4H-SiC [P63mc], Be on Si's site, 4H polytype, charge 0, spin 1, on the hexagonal site of Si, about Cs symmetry, nucleus: C with 4 Si at 1.89 to 1.91 Å, 3.01 Å from the atom with the most spin, mean of 2 alike / DFT-HSE06 / carbon-13 contact hyperfine coupling: 4.85 MHz / ¹³C anisotropic hyperfine parameter b (A∥ = a + 2b): 3.55 MHz / N↑ − N↓ in the atom's Voronoi cell: 0.064 electrons / s contribution to the site's PAW-sphere spin magnetisation: 0.003 electrons / atomic p spin population ρp (PAW sphere): 0.039 electrons
cubic diamond (carbon), Ge_{C}–O_{C} complex, charge +1, spin 1/2, about Cs symmetry, nucleus: C with 4 C at 1.53 to 1.55 Å, 2.32 Å from the atom with the most spin, mean of 2 alike / r²SCAN on HSE06 geometries (remark: in a test radical the isotropic part was over 25% off the all-electron value) / carbon-13 contact hyperfine coupling: 44.7 MHz / ¹³C anisotropic hyperfine parameter b (A∥ = a + 2b): 5.28 MHz